DFT results

When Al₂HfO₆Sr (space group R3) is calculated with r²SCAN, the calculated density is 6.550 g/cm^3, the nearest-neighbor distance averaged over all atoms is 1.959 angstrom, the a is 5.232 angstrom, the unit-cell edge length c is 13.35 angstrom and the average nearest-neighbor distance at the 6-coordinate Al site is 1.934 angstrom.

We ran r²SCAN on Ca₂Ge₆PdPt (space group Amm2) and found that its calculated VBM–CBM gap is 0.00 eV.

We ran PBEsol on triclinic magnesium pyrovanadate (+1.6% uniaxial strain along [100], other dimensions held) and found that its calculated E_g^dir is 2.772 eV.

We ran HSE06 on marcasite FeS2 (space group Pnnm) (+1.5% biaxial strain in the (001) plane, other dimensions held) and found that its calculated VBM–CBM gap is 2.27 eV.

When In₂S₅SeY₂ (space group P1) is calculated with PBEsol, the relative permittivity ε_r (electronic contribution, averaged over directions) is 8.205 and the polarization-averaged long-wavelength refractive index is 2.864.

When Al₃O₆Y (space group R3) is calculated with WC, the calculated VBM–CBM gap is 5.03 eV.

When sulfur (space group Cmme) is calculated with LDA, the lowest optical phonon frequency at Γ (imaginary shown as negative) is 79.42 1/cm.

When C₄Si₃Zr (space group P-4m2) is calculated with SevenNet-0 (machine-learned potential), the average volume per atom is 11.8 A^3/atom.